Simulation summary

When Au replacing Pt (Au_Pt) in tetragonal SrMg2PtSi (I4mm) (site fraction 1/5) is calculated with PBEsol, the substitution energy is 0.34 eV. When Nb replacing Ti (Nb_Ti) (next to 4 Bi and 8 Ti) in tetragonal Ti7Bi (I4/mmm) (site fraction 1/28) is calculated with PBEsol (remark: doubtful: it relaxed to a cell whose proportions differ from the given one's by over 8%), the substitution energy is 0.54 eV. We ran r²SCAN+rVV10+SOC on the (010) surface of W7Ag (Cmmm) (4.4 Å film) (remark: doubtful: it includes the strain energy of another functional's geometry) and found that its surface energy is 3.22 J/m². We ran HSE06 on orthorhombic Cs2HgClBr3 (Immm) and found that its lattice constant a is 5.598 Å, its lattice constant b is 5.688 Å, its lattice constant c is 17.47 Å, its density is 4.427 g/cm³, its mean distance to the nearest neighbour is 3.005 Å and its shortest distance between two atoms is 2.695 Å. When a neutral Rb vacancy in RbMnSe2 (I-4m2) (36-atom cell) is calculated with PBEsol+DMFT, the largest lasting moment of a d shell in the paramagnet is 3.879 μB and the largest instantaneous moment of a d shell is 4.020 μB. We ran PBEsol on trigonal RbLiPdF6 (P312) (remark: doubtful) and found that its hole mass (harmonic mean over directions) is 6.433 m_e. We ran r²SCAN+SOC on a neutral Nb antisite on the Al site (Nb_Al) in tetragonal NbPd2Al (P4/mmm) (32-atom supercell) and found that its density of states within about 0.4 eV of the Fermi level is 0.659 states/eV per atom. We ran HSE06 on Au substituting for Pd in SrMg4Pd2 (P42/mnm) (1 in 8) and found that its substitution energy is 0.15 eV.